Simulation summary

Formula	Symmetry	Case	Method	Remark	Result
Si0.75Ge0.25(001)/SiO2 heterostructure with the Si0.75Ge0.25 epitaxially strained to Si	-	Si atom (bonded to 1 H at 1.62 Å, 2 Si at 2.34 Å and 1 Ge at 2.37 Å; bonded to the added H; 4.9 Å into the Si0.75Ge0.25 from the interface) at interstitial H (charge +1; 3.8 Å into the Si0.75Ge0.25 from the interface) in a stack	HSE06	one small model of the interface; the alloy is an ordered stand-in	ground-state IAO charge of Si 0.25 e
α-cristobalite SiO2(101) with 4.9 single silanols per nm²	-	etch step (*CH2)2(*O)SiF + H(g) → (*CH2)(*O)SiHF + *CH2• (H• breaking the Si-C back bond, from the Si side; CH2 in place of two of the site's O neighbours), 1.63 nm² cell	r²SCAN+rVV10	-	Bader charge of the reacting Si atom at the transition state 3.08 e; Bader charge of the reacting C atom at the transition state -1.14 e; Bader charge of the reacting H atom at the transition state -0.36 e
N vacancy near the SiO2/Si3N4 interface	-	0.7 Å into the amorphous Si3N4 from interface 1, at a site bonded to 3 Si	r²SCAN	one site in one model; the defect moves or rebonds away from this site; the same calculation in HSE06 missed its lab check	+1/-1 trap level above the valence band edge of amorphous Si3N4 2.43 eV
a-In–Ga–Zn–O with cation ratio In:Ga:Zn = 1:2:1	-	Ga atom (bonded to 4 O; 2.35 Å from the defect) at an O vacancy holding two H (charge +2; as one H on metal and a hydroxyl; the missing O was bonded to 1 Ga and 3 Zn; nearest metals Zn at 1.8 Å, Zn at 1.9 Å, Zn at 2.1 Å, Ga at 2.4 Å and In at 3.4 Å)	LAK on r²SCAN geometries	such values missed their lab check; a learned potential made the glass	NQCC C_Q for Ga-71 12.8 MHz
single Bi atom on freestanding h-BN monolayer with a 21.8° tilt grain boundary of pentagon-heptagon (5-7) pairs containing N-N bonds	-	at the transition state for passing through	r²SCAN+rVV10	-	height relative to the layer mid-plane (negative below) -0.31 Å; QTAIM charge of Bi 1.24 e; m_Hirshfeld(Bi) 0.53 Bohr magnetons; total magnetisation 1 Bohr magnetons; minimum Bi–N distance 2.07 Å; minimum Bi–B distance 2.14 Å
w-GaN:In with In at 8.33% of cation sites	-	(0001) film at -3% biaxial strain, one quasi-random Ga44In4N48 cell, single domain	LDA	the same calculation in r2SCAN+rVV10 missed its lab check	piezoelectric strain coefficient d33,f of a clamped thin film, normal to the film plane 1.22 pm/V
bare W(110)	-	reaction MoCl5 → MoCl4* + Cl* at a full inhibitor layer of 1,3-diisopropylimidazol-2-ylidene (bound by IiPr → C9H15N2* + ½ H2; 1.3 per nm²), less one molecule per cell,, 1.48 nm² cell, gas at 10 Pa	transition-state theory on optB88-vdW//r²SCAN+rVV10	not checked against measurements; from a constrained structure, not a true saddle; with estimated vibrations	log₁₀ of the net reaction rate per surface site (s⁻¹) at 250 °C, side reactions ignored 4.1; log₁₀ of the net reaction rate per surface site (s⁻¹) at 400 °C, side reactions ignored 4.1; log₁₀ of the net reaction rate per surface site (s⁻¹) at 550 °C, side reactions ignored 4.0
an NbOI2-type monolayer of NbOCl2	-	at +2% biaxial strain, in a form with no polar shift, on the polar form's lattice	r²SCAN	not checked against measurements	energy referenced to the polar configuration 194.31 meV per 8-atom cell
RuCp2 adsorbed on bare Si(100), with buckled dimers (p(2×2))	-	coverage 0.85 per nm², intact	RPA+rSE@PBEsol//r²SCAN+rVV10	not checked against measurements; partly dissociated, with a bond stretched by over 18%	adsorbate binding energy E_b (more negative = stronger binding) -2.09 eV
Mo4O11	P21/c	-	rev-vdW-DF2	not checked against measurements; has imaginary modes; its phonons are doubtful	harmonic formation free energy at 200 °C relative to solid Mo and gaseous O2 at 1 bar -1.760 eV/atom; harmonic formation free energy at 300 °C relative to solid Mo and gaseous O2 at 1 bar -1.696 eV/atom; harmonic formation free energy at 400 °C relative to solid Mo and gaseous O2 at 1 bar -1.633 eV/atom
InGaZnO4 in the amorphous state	-	O atom (bonded to 2 In and 1 Zn; to 3 In and 1 Zn without the defect; 2.75 Å from the defect) at an O vacancy holding one H (charge -1; as H on metal; the missing O was bonded to 1 In, 1 Ga and 2 Zn; nearest metals Ga at 2.0 Å, In at 2.1 Å, Zn at 2.3 Å, Zn at 2.4 Å and In at 3.6 Å)	r²SCAN	not checked against measurements; a learned potential made the glass; it may ionize in a larger cell; metals trap two of the electrons, and in HSE06 such forms are almost never as stable as charge +1; without the cell's charged background, about 0.2 eV higher per unit of positive charge; with the core hole its sign may differ	initial-state O 1s core-level binding energy shift relative to the O average in the defect-free film -0.46 eV; defect-induced initial-state shift in the O 1s binding energy of the same atom -0.06 eV
HF2⁻-induced rupture of the Ge–Ge bond in the model SiGe cluster Ge(GeH3)(SiH3)(OH)-GeH3 in water	-	3 further explicit waters, etchant at 1 mol/L, direct path with no adduct	PBE0-D3(BJ)/SMD//B3LYP-D4	this method missed its lab check; no saddle was found, so a constrained structure stands in for it	free energy of TS1 (forming Ge-F, breaking Ge-Ge) relative to isolated reactants at 25 °C 128.5 kJ/mol
the gas-phase dissociation BCpCl2 → BCl2 + Cp	-	-	PBE0-D3(BJ)//ωB97X-D3(BJ)	not checked against measurements	bond cleavage energy at 0 K 3.52 eV
(OH + H)/Ge(100)-(2×1) with one pair on every dimer and all pairs oriented alike along the row	-	band of the torsion of CH3 bonded to N (mixed with the skeletal bend at Hf bonded to three N and O; 2 modes per cell) at the reacting site after the step O-H* + Hf(NMe2)4 → O-Hf(NMe2)3* + HNMe2, 1.3 nm² cell	rev-vdW-DF2	not checked against measurements; the product may have lower forms	IR intensity per cell with the field normal to the surface 0.0 km/mol
L10 PdHg	-	r2SCAN structure	LAK	-	product of bulk resistivity and electron mean free path for current along a, with constant mean free path 14.8 ×10⁻¹⁶ Ω m²; resistivity–mean free path product for transport along c, constant-λ approximation 9.78 ×10⁻¹⁶ Ω m²; ρλ product (constant mean free path, from the direction-averaged conductivity) 12.7 ×10⁻¹⁶ Ω m²
Cu(111) (bare) versus SiOCH, represented by methylated amorphous SiO2 with 2.8 Si–CH3 and 1.4 OH per nm²	-	initial uptake of RuO4 after the inhibitor 3-hexyne (100 Pa; a full layer wherever it stays), precursor at 10 Pa	transition-state theory on optB88-vdW//r²SCAN+rVV10 (no better than guessing on published processes)	r2SCAN+rVV10 missed its lab check on sticking probabilities; first steps on ideal surfaces, not a film's selectivity; one patch of a glass that a learned potential made; the slab may have a lower form; this approach missed its lab check on selectivity; uptake on Cu(111) may be too high; uptake on SiOCH may be too low	orders of magnitude by which uptake on Cu(111) is faster than on SiOCH at 150 °C 12.0; orders of magnitude by which uptake on Cu(111) is faster than on SiOCH at 250 °C 10.5; orders of magnitude by which uptake on Cu(111) is faster than on SiOCH at 350 °C 9.5